Calculated properties

Task: estimate the GGA-PBEsol result for tetragonal Zr4W [I4/m, #87] (same cell size and shape as Ta4W).
Answer: DOS near EF (about ±0.2 eV) 1.114 states/eV per atom

Q: What does rSCAN give for BaFe2SnO6 [P4/mmm] (remark: doubtful: it includes the strain energy of another functional's geometry)?
A: The formation enthalpy is -1.72 eV per atom.

Task: estimate the GGA-PBEsol result for KCdCrBr6 [P312].
Answer: theoretical Eg 1.61 eV

Task: estimate the r²SCAN result for CsKTeSe [P3m1].
Answer: volume per atom 44.9 Å^3/atom

Task: estimate the TM result for tetragonal FeCo2Ni [I-4m2, #119] (under biaxial strain of +1.6% in the (001) plane).
Answer: DOS near EF (about ±0.2 eV) 0.728 states/eV per atom, ⟨vF⟩ 3.656 10⁵ m/s, spin polarization near EF -57.56 % and highest spin moment of any atom 2.650 μB

Task: estimate the HSE result for Hg3Zn2S5 [R3m] (+2% biaxial strain in the (11-20) plane).
Answer: theoretical Eg 0.87 eV

Q: What does SevenNet-l3i5+D3(BJ) (machine-learned potential) give for rhombohedral Y2SSe2 [R3m, #160]?
A: The volume per atom is 26.6 Å^3/atom.

Task: estimate the SCAN result for BeCdHgTe3 [P3m1].
Answer: theoretical Eg 0.56 eV

Task: estimate the PET-OMat-S (machine-learned potential) result for trigonal CaInVF6 [P312, #149] (+2% [0001] uniaxial strain).
Answer: elastic strain energy 0.407 meV per atom and uniaxial stress (tension positive) 0.356 GPa

Q: What does PET-OMat-S (machine-learned potential) give for tetragonal YCuZnAl2 [I4mm, #107]?
A: The modulus of rigidity (Hill average) is 38.79 GPa, the isotropic Young's modulus in the Voigt–Reuss–Hill (VRH) scheme is 100.7 GPa, the elastic tensor component C11 is 116.1 GPa, the elastic tensor component C12 is 56.71 GPa, the elastic tensor component C13 is 71.45 GPa and the elastic tensor component C33 is 115.0 GPa.

Task: estimate the MACE-MPA-0 (machine-learned potential) result for FeCo2PtN [P4/mmm] (at 6 GPa).
Answer: volume per atom 10.6 Å^3/atom

Q: What does SCAN+rVV10 give for rhombohedral In2SnI6 [R3, #146]?
A: The reciprocal of the direction-averaged inverse hole effective mass is 1.128 m_0.

Task: estimate the MACE-MPA-0 (machine-learned potential) result for CoAuSn [I4/mmm].
Answer: elastic tensor component C44 13.39 GPa, Poisson's ratio from the Hill-averaged bulk and shear moduli 0.394, longitudinal sound velocity vl (polycrystalline) 3.188 km/s, vt (polycrystal) 1.335 km/s and Debye characteristic temperature from elastic data 172.9 K

Task: estimate the r²SCAN result for orthorhombic Ni4TiSi3 [Cmm2, #35].
Answer: formation enthalpy -0.40 eV per atom

Q: What does r²SCAN give for orthorhombic Mg2Cd3AuCu2 [C222, #21]?
A: The density is 8.541 g cm⁻³, the nearest-neighbor distance averaged over all atoms is 2.844 Å, the lattice parameter a is 5.875 Å, the b lattice parameter is 8.040 Å, the lattice parameter c is 5.844 Å and the mean distance d_avg of the 12 nearest atoms from the Au site is 2.889 Å.

Q: What does GGA-PBEsol give for cubic strontium ferrate(IV) (under biaxial strain of +1% in the (001) plane)?
A: The DOS near EF (about ±0.2 eV) is 0.227 states/eV per atom, the spin polarization near EF is -29.58 %, the highest spin moment of any atom is 2.790 μB, the elastic strain energy is 2.052 meV per atom and the mean in-plane normal stress in the tension-positive convention is 3.215 GPa.
Experimentally, unstrained SrFeO3 (cubic perovskite, Pm-3m) has an ordered moment of 2.7 μB (for Fe, 77 K, stoichiometric, helical order).